Compound, Case, Theory, Remark, Initial-state O 1s binding energy relative to the average for oxygen in the defect-free film [eV], Initial-state ΔBE(O 1s) vs. the same atom without the defect [eV]
amorphous InGaZnO4, "O atom (bonded to 2 Ga and 1 Zn; 2.68 Å from the defect) at an O vacancy (charge +2; the missing O was bonded to 2 Ga and 1 Zn; nearest metals Ga at 1.6 Å, Zn at 1.9 Å, Zn at 2.5 Å, Ga at 2.8 Å and Zn at 3.1 Å)", DFT (r2SCAN), "not checked against measurements; a learned potential made the glass; includes a lasting rearrangement of the glass; without the cell's charged background, about 0.2 eV higher per unit of positive charge; with the core hole its sign may differ", 0.11, 0.25